Simulation summary

We ran DFT-r2SCAN on rhombohedral ZrHfCN in R3m and found that its density of states within about 0.2 eV of the Fermi energy is 0.233 states/eV per atom and its mean carrier speed at the Fermi energy is 8.821 10⁵ m/s.